Q: What does DFT (r2SCAN) give for copper substituted for tungsten at the (112)[1-10] symmetrical tilt grain boundary in C11b-structured WSi2 (replacing the least crowded tungsten atom, one solute atom for every 0.82 nm²) (remark: not checked against measurements)?
A: The energy change on moving the solute from a substitutional site in bulk WSi2 to the segregation site is -0.42 eV.

Task: estimate the DFT (r2SCAN) result for Al in place of W at the WSi2(110) (tetragonal) / TiN(111) (Ti-terminated) coincidence interface (substituting on the most compressed W site, one solute atom per 0.71 nm², matched at 4:9 surface cells, rotated by 0.2°, TiN strained by 1.2% and 0.4%) (remark: not checked against measurements; an idealized interface, with no sites tried inside the TiN).
Answer: energy change on moving the solute from a substitutional site in bulk WSi2 to the segregation site -0.53 eV

Task: estimate the DFT (r2SCAN) result for S substituting for Si at the coincidence interface of tetragonal WSi2(110) with Si-terminated 3C-SiC(111) (solute replacing the most open Si atom, one per 0.71 nm², 4:9 surface-cell coincidence, 0.2° rotation, strain on SiC -1.7% and -2.5%) (remark: not checked against measurements; an idealized interface, with no sites tried inside the SiC).
Answer: energy change on moving the solute from a substitutional site in bulk WSi2 to the segregation site -2.79 eV